First-principles data

Within LDA, a bilayer of α-In2Se3-type In2S3 (fourfold side down) on α-In2Se3-type In2S3 (fourfold side up) in AcBbA AbBcA stacking (vertical pressure P_z = 1 GPa, site labels in bottom-up order, uppercase anions) (remark: not checked against measurements; a layer's own planes slip at some shifts, so it may keep its form only by symmetry) is found to have an energy (enthalpy) relative to AcBbA BcCaB stacking of 140.91 meV per unit cell and a perpendicular distance between facing atomic planes of neighbouring layers of 3.454 Å.